Experiment gives SiO2 (P3221) a band gap of 9.0 eV (quartz, approximate). alpha-quartz SiO2 (P3221) was studied in HSE06@PBE, where its calculated largest energy gap near the Fermi level equals 7.814 eV and its calculated gap between the highest occupied and lowest unoccupied levels equals 7.814 eV.
monoclinic ZrTi₂SnS₈ (P2) was studied in PET-OMat-S (machine-learned potential) (remark: doubtful: it includes the strain energy of another functional's geometry), where its formation energy equals -1.06 eV per atom.